First-principles data

Crystal; Space group; Functional; Lattice parameter a [angstrom]; Lattice parameter b [angstrom]; Cell length c [angstrom]; Calculated density [g cm⁻³]; Average nearest-neighbor distance ⟨dNN⟩ [angstrom]; Average bond length from Cr to its 6 closest atoms [angstrom]
orthorhombic Ti₂CrN₃; #71; DFT-PBEsol; 2.953; 4.172; 8.762; 5.837; 2.055; 2.069